formula	case	theory	remark	result
tetragonal (P42/nmc) ZrO2 with Ca on 3.12% of the cation sites and Ta on 6.25% of the cation sites	stress-free, one quasi-random Zr29Ta2CaO64 cell	r2SCAN+rVV10	not checked against measurements	theoretical E_gap (counting any defect levels) 4.4 eV
wurtzite GaN with Mg on 4.17% of the cation sites and Nb on 2.08% of the cation sites	stress-free, one quasi-random Ga45Mg2NbN48 cell, uniform polarization reversal through the layered hexagonal structure	HSE06 on r2SCAN+rVV10 geometries	-	theoretical E_gap (at the transition state) 2.7 eV